Compound, Space group, Case, Method, Remark, Result
monoclinic O2Zr, -, "Hf-Nb pair (Hf_Zr–Nb_Zr), charge -1, spin 1, about C1 symmetry, nucleus: O with 3 Zr at 2.14 to 2.22 Å and 1 Nb at 2.27 Å, 2.27 Å from the atom with the most spin", r2SCAN on HSE06 geometries, in a test radical the isotropic part was over 25% off the all-electron value, "isotropic part of the ¹⁷O hyperfine tensor -0.86 MHz; axial component of the ¹⁷O hyperfine tensor, (A∥ − A_iso)/2 0.86 MHz"
quartz (O2Si), P3221, "S-vacancy pair (S_O–v_Si), charge -1, spin 1/2, about C1 symmetry, nucleus: O with 2 Si at 1.61 to 1.65 Å, 4.6 Å from the atom with the most spin", HSE06, this charge is never the stable one, "isotropic part of the ¹⁷O hyperfine tensor -3.68 MHz; axial component of the ¹⁷O hyperfine tensor, (A∥ − A_iso)/2 -2.12 MHz; ¹⁷O quadrupolar coupling constant C_Q -5.34 MHz; EFG asymmetry (V_xx − V_yy)/V_zz 0.28; spin-up minus spin-down electron count in the atom's Voronoi cell 0.011 electrons; p contribution to the site's PAW-sphere spin magnetisation 0.009 electrons"